Calculations on a lithium atom occupying a silicon lattice site (Li_Si) in sinoite (disilicon dinitride oxide) with DD-RSH-CAM yield a shortest Li–O separation, defect charge +1 of 1.74 Å and a magnitude of the Li displacement from its lattice site for defect charge +1 of 2.49 Å. With DFT (r2SCAN), we obtain for a lithium atom occupying a lead lattice site (Li_Pb) in ordered PbZr0.5Ti0.5O3 (#160) (3a site, CN = 9 (O), d_avg = 2.77 Å) (remark: this charge state isn't settled) a shortest Li–O separation, defect charge +1 of 1.97 Å and a magnitude of the Li displacement from its lattice site for defect charge +1 of 0.54 Å. Calculations on a lithium atom occupying a zirconium lattice site (Li_Zr) in ordered Hf0.5Zr0.5O2 (#65) with hybrid DFT (HSE06) yield a shortest Li–O separation, defect charge -3 of 2.12 Å and a magnitude of the Li displacement from its lattice site for defect charge -3 of 0.06 Å.